Simulation summary

NiSe (space group P4/nmm), sheet, 4 layers / PBE+D3(BJ) / cleavage energy: 0.88 J/m²